Simulation summary

monoclinic ZrO2, F–Nb complex (F_{O}–Nb_{Zr}) by HSE06 => pair binding energy (F_{O}⁺¹ + Nb_{Zr}⁺¹ ⇌ (F_{O}-Nb_{Zr})⁺², positive = bound) -0.30 eV, pair binding energy (F_{O}⁺¹ + Nb_{Zr}⁰ ⇌ (F_{O}-Nb_{Zr})⁺¹, positive = bound) 0.01 eV, pair binding energy (F_{O}⁺¹ + Nb_{Zr}⁻¹ ⇌ (F_{O}-Nb_{Zr})⁰, positive = bound) 0.36 eV
α-Al2O3 (R-3c), Mg on Al's site next to Ti on Al's site by r2SCAN => pair binding energy (Mg_{Al}⁻¹ + Ti_{Al}⁺¹ ⇌ (Mg_{Al}-Ti_{Al})⁰, positive = bound) 0.58 eV, pair binding energy (Mg_{Al}⁻¹ + Ti_{Al}⁰ ⇌ (Mg_{Al}-Ti_{Al})⁻¹, positive = bound) 0.10 eV, pair binding energy (Mg_{Al}⁻¹ + Ti_{Al}⁻¹ ⇌ (Mg_{Al}-Ti_{Al})⁻², positive = bound) -0.47 eV
cubic GaAs, S–Si complex (S_{As}–Si_{Ga}) by HSE06 => pair binding energy (E_F at the VBM, positive = bound) -0.62 eV, pair binding energy (E_F at midgap, positive = bound) -0.62 eV, pair binding energy (E_F at the CBM, positive = bound) 0.05 eV, pair binding energy (neutral pair from neutral constituents, positive = bound) 0.05 eV
diamond cubic Si (Fd-3m), As on Si's site next to Sn on Si's site by r2SCAN => pair binding energy (As_{Si}⁺¹ + Sn_{Si}⁰ ⇌ (As_{Si}-Sn_{Si})⁺¹, positive = bound) 0.14 eV
wurtzite AlN (P6_3mc, No. 186), Ca–H complex (Ca_{Al}–H_{i}) by HSE06 => pair binding energy (E_F at the VBM, positive = bound) 0.63 eV, pair binding energy (E_F at midgap, positive = bound) 1.63 eV, pair binding energy (E_F at the CBM, positive = bound) -0.25 eV, pair binding energy (neutral pair from neutral constituents, positive = bound) 4.68 eV
beta-Si3N4, B–B complex (B_{Si}–B_{Si}) by r2SCAN => pair binding energy (B_{Si}⁻¹ + B_{Si}⁰ ⇌ (B_{Si}-B_{Si})⁻¹, positive = bound) 0.30 eV, pair binding energy (B_{Si}⁻¹ + B_{Si}⁻¹ ⇌ (B_{Si}-B_{Si})⁻², positive = bound) -0.73 eV
hexagonal La2O3, F–vacancy complex (F_{O}–V_{La}) by PBE0 (remark: F_O–v_La can rearrange into a lower defect) => pair binding energy (F_{O}⁺¹ + V_{La}⁻³ ⇌ (F_{O}-V_{La})⁻², positive = bound) 0.64 eV, pair binding energy (F_{O}⁻¹ + V_{La}⁻³ ⇌ (F_{O}-V_{La})⁻⁴, positive = bound) 0.20 eV
orthorhombic HfO2 (Pca2_1, No. 29), Si–Ta complex (Si_{Hf}–Ta_{Hf}) by PBE0 (remark: some electrons of Si_Hf–Ta_Hf(-4) may be the host's own; the host may rearrange around Si_Hf–Ta_Hf(-4)) => pair binding energy (Si_{Hf}⁻² + Ta_{Hf}⁻² ⇌ (Si_{Hf}-Ta_{Hf})⁻⁴, positive = bound) -0.06 eV
monoclinic InGaZnO4 (P2/m, No. 10), F–F complex (F_{O}–F_{i}), ordered arrangement of the alloy atoms by HSE06 (remark: F_i can rearrange into a lower defect) => pair binding energy (E_F at the VBM, positive = bound) 0.08 eV, pair binding energy (E_F at midgap, positive = bound) 0.88 eV, pair binding energy (E_F at the CBM, positive = bound) 0.88 eV, pair binding energy (neutral pair from neutral constituents, positive = bound) 2.96 eV
rutile SnO2 (P42/mnm), F on O's site next to Zn on Sn's site by PBE0 => pair binding energy (F_{O}⁺¹ + Zn_{Sn}⁰ ⇌ (F_{O}-Zn_{Sn})⁺¹, positive = bound) 0.72 eV, pair binding energy (F_{O}⁺¹ + Zn_{Sn}⁻¹ ⇌ (F_{O}-Zn_{Sn})⁰, positive = bound) 1.20 eV, pair binding energy (F_{O}⁺¹ + Zn_{Sn}⁻² ⇌ (F_{O}-Zn_{Sn})⁻¹, positive = bound) 1.46 eV
monoclinic Ga2O3, Al–vacancy complex (Al_{Ga}–V_{O}) by HSE06 => pair binding energy (E_F at the CBM, positive = bound) -0.13 eV, pair binding energy (neutral pair from neutral constituents, positive = bound) -0.13 eV
bixbyite In2O3 (Ia-3, No. 206), C–Si complex (C_{O}–Si_{In}) by r2SCAN (remark: the host may rearrange around C_O–Si_In(+7); C_O–Si_In(+7) may not be converged; C_O(+6) may not be converged) => pair binding energy (C_{O}⁺⁶ + Si_{In}⁺¹ ⇌ (C_{O}-Si_{In})⁺⁷, positive = bound) -0.39 eV
cubic BAs (F-43m, No. 216), C–vacancy complex (C_{As}–V_{As}) by r2SCAN (remark: C_As–v_As(0) can rearrange into a lower defect; v_As(+1) can rearrange into a lower defect) => pair binding energy (C_{As}⁻¹ + V_{As}⁺¹ ⇌ (C_{As}-V_{As})⁰, positive = bound) 0.84 eV
alpha-quartz GeO2 (P3121), N on O's site next to a vacancy of O by PBE0 (remark: N_O–v_O(0) has rearranged away from the named sites) => pair binding energy (N_{O}⁰ + V_{O}⁰ ⇌ (N_{O}-V_{O})⁰, positive = bound) 1.25 eV
zinc-blende GaP (F-43m, No. 216), Mg–vacancy complex (Mg_{Ga}–V_{Ga}) by HSE06 (remark: Mg_Ga–v_Ga can rearrange into a lower defect; v_Ga can rearrange into a lower defect) => pair binding energy (E_F at midgap, positive = bound) -0.10 eV, pair binding energy (E_F at the CBM, positive = bound) -0.94 eV
quartz (SiO2) (P3_221, No. 154), Ga–N complex (Ga_{Si}–N_{O}) by HSE06 (remark: the host may rearrange around Ga_Si–N_O(+3); Ga_Si–N_O(+3) may not be converged) => pair binding energy (E_F at the VBM, positive = bound) 4.03 eV
wurtzite GaN (P63mc), As on N's site next to C on N's site by HSE06 => pair binding energy (As_{N}⁺¹ + C_{N}⁺¹ + h⁺ ⇌ (As_{N}-C_{N})⁺³, positive = bound) 1.38 eV, pair binding energy (As_{N}⁺¹ + C_{N}⁺¹ ⇌ (As_{N}-C_{N})⁺², positive = bound) 1.28 eV, pair binding energy (As_{N}⁺¹ + C_{N}⁰ ⇌ (As_{N}-C_{N})⁺¹, positive = bound) 1.29 eV, pair binding energy (As_{N}⁰ + C_{N}⁰ ⇌ (As_{N}-C_{N})⁰, positive = bound) 0.66 eV, pair binding energy (As_{N}⁰ + C_{N}⁻¹ ⇌ (As_{N}-C_{N})⁻¹, positive = bound) 0.00 eV
C (Fd-3m), N on C's site next to Si on C's site by HSE06 => pair binding energy (N_{C}⁺¹ + Si_{C}⁰ ⇌ (N_{C}-Si_{C})⁺¹, positive = bound) 1.25 eV, pair binding energy (N_{C}⁰ + Si_{C}⁰ ⇌ (N_{C}-Si_{C})⁰, positive = bound) 1.27 eV, pair binding energy (N_{C}⁻¹ + Si_{C}⁰ ⇌ (N_{C}-Si_{C})⁻¹, positive = bound) 1.69 eV
wurtzite ZnO, Cu–Si complex (Cu_{Zn}–Si_{Zn}) by r2SCAN => pair binding energy (Cu_{Zn}⁰ + Si_{Zn}⁺² ⇌ (Cu_{Zn}-Si_{Zn})⁺², positive = bound) 0.29 eV
orthorhombic Si2N2O (Cmc2_1, No. 36), F–P complex (F_{O}–P_{Si}) by r2SCAN (remark: some electrons of F_O–P_Si(-4) may be the host's own; F_O–P_Si(-4) may not be converged; some electrons of P_Si(-3) may be the host's own) => pair binding energy (F_{O}⁻¹ + P_{Si}⁻³ ⇌ (F_{O}-P_{Si})⁻⁴, positive = bound) 1.09 eV
HfZrO4 (Pc), Ga on Hf's site next to La on Zr's site, an ordered alloy by r2SCAN (remark: the host may rearrange around Ga_Hf–La_Zr(0)) => pair binding energy (Ga_{Hf}⁰ + La_{Zr}⁰ ⇌ (Ga_{Hf}-La_{Zr})⁰, positive = bound) 1.05 eV
4H-SiC (P6_3mc, No. 186), As–vacancy complex (As_{Si}–V_{Si}) by r2SCAN (remark: As_Si–v_Si(0) can rearrange into a lower defect; As_Si–v_Si can rearrange into a lower defect; v_Si can rearrange into a lower defect) => pair binding energy (As_{Si}⁺¹ + V_{Si}⁻¹ ⇌ (As_{Si}-V_{Si})⁰, positive = bound) 0.51 eV
cubic CaF2 (Fm-3m, No. 225), vacancy–F complex (V_{Ca}–F_{i}) by r2SCAN (remark: the host may rearrange around v_Ca–F_i(+1); the host may rearrange around v_Ca(+1); a lower state of v_Ca(+1) may be missing) => pair binding energy (V_{Ca}⁺¹ + F_{i}⁰ ⇌ (V_{Ca}-F_{i})⁺¹, positive = bound) 0.93 eV